First-principles data

Crystal & Symmetry & Case & Functional & Result \\
\hline
RbMnFeCl6 & F-43m & - & r2SCAN+U+rVV10 & average volume per atom 25.9 Å^3/atom \\
LiMn$_{5}$O$_{6}$ & C2/m & - & r2SCAN+U & average volume per atom 10.3 Å^3/atom \\
EuSiF6 & R-3m & gap: HSE06, wavelength: 589, thickness: 500 & DFT-r2SCAN & calculated E$_{P}$ at the smallest direct gap 0.00 eV \\
KBa$_{2}$GdS$_{4}$ & I$\bar{4}$2m & - & DFT-r2SCAN & theoretical density 4.35 g/cm³; energy above the convex hull of competing phases 246 meV/atom; cohesion energy 4.64 eV per atom \\